Simulation summary

(101) face of α-cristobalite (SiO$_2$) bearing 4.9 single silanols (≡Si–OH) per square nanometre, reaction O-SiH3* + tBuOH → O-SiH2(OtBu)* + H2 (co-reactant's ligand exchange; following O-H* + SiH3(NiPr2) → O-SiH3* + HNiPr2; the grafted Si is bonded to one O of the surface), periodic cell with a 1.63 nm² cross section | r2SCAN+rVV10 | lower limit on ν$_i$ of the TS imaginary mode 809 cm-1
bare tetragonal SrTiO3(001), SrO-ended, ordered monolayer of the phosphonic acid C12H27O3P (R-PO(OH)2 → RPO3H* + H*, R = dodecyl, H* on a surface anion), molecular coverage 4.95 nm⁻², 3 per periodic cell | rev-vdW-DF2 (remark: this kind of calculation missed its lab check) | SAM thickness (uncoated surface's top atom to molecules' top atom, H atoms excluded) 16.6 Å